DFT results

Compound & Space group & Method & Remark & Energy relative to the R3 order [meV/atom] \\
\hline
ScIn3S6 & R-3 & HSE12s & doubtful: it includes the strain energy of another functional's geometry & -8.536 \\